DFT results

Crystal; Space group; Case; Method; Remark; Result
rutile SnO2; P42/mnm; S on O's site, neutral, 1e20 defects/cm³; r2SCAN + T-matrix and Boltzmann transport; this method missed its lab check; "average phonon-defect scattering rate at 1.5 THz 0.85 ns⁻¹; average phonon-defect scattering rate at 2 THz 3.9 ns⁻¹; average phonon-defect scattering rate at 3 THz 72 ns⁻¹; average phonon-defect scattering rate at 4 THz 49 ns⁻¹; average phonon-defect scattering rate at 6 THz 56 ns⁻¹; average phonon-defect scattering rate at 8 THz 78 ns⁻¹"
wurtzite gallium(III) nitride; P6_3mc, #186; Zn interstitial defect (Zn(i)), 1 × 10²⁰ neutral defects per cubic centimeter; r2SCAN + T-matrix and Boltzmann transport; this method missed its lab check; "average phonon-defect scattering rate at 1 THz 0.13 ns⁻¹; average phonon-defect scattering rate at 1.5 THz 0.82 ns⁻¹; average phonon-defect scattering rate at 2 THz 3.9 ns⁻¹; average phonon-defect scattering rate at 3 THz 140 ns⁻¹; average phonon-defect scattering rate at 4 THz 110 ns⁻¹; average phonon-defect scattering rate at 6 THz 100 ns⁻¹"
zinc blende gallium(III) phosphide; -; Ru substituting for Ga (Ru(Ga)), 1×10²⁰ cm⁻³ of defects in the +1 charge state, neglecting phonon-carrier scattering; r2SCAN + T-matrix and Boltzmann transport; "this method missed its lab check on dopants that give free carriers; the defect's scattering is probably a little low"; "average phonon-defect scattering rate at 0.5 THz 0.0030 ns⁻¹; average phonon-defect scattering rate at 1 THz 0.039 ns⁻¹; average phonon-defect scattering rate at 1.5 THz 0.18 ns⁻¹; average phonon-defect scattering rate at 2 THz 1.0 ns⁻¹; average phonon-defect scattering rate at 3 THz 12 ns⁻¹"
β-gallia; -; Zn interstitial defect (Zn(i)), 1×10²⁰ cm⁻³ of defects in the +2 charge state, neglecting phonon-carrier scattering; r2SCAN + T-matrix and Boltzmann transport; "this method missed its lab check on dopants that give free carriers; the defect's scattering is probably a little low"; "average phonon-defect scattering rate at 1.5 THz 8.2 ns⁻¹; average phonon-defect scattering rate at 2 THz 54 ns⁻¹; average phonon-defect scattering rate at 3 THz 170 ns⁻¹; average phonon-defect scattering rate at 4 THz 160 ns⁻¹; average phonon-defect scattering rate at 6 THz 150 ns⁻¹"
ZnInGaO4; R3m; Hf on Zn's site, ordered model, charge +2, no free-carrier scattering, 1e20 defects/cm³; r2SCAN + T-matrix and Boltzmann transport; "this method missed its lab check on dopants that give free carriers; the defect's scattering is probably a little low; the real, disordered material conducts heat much less well"; average phonon-defect scattering rate at 1.5 THz 3.8 ns⁻¹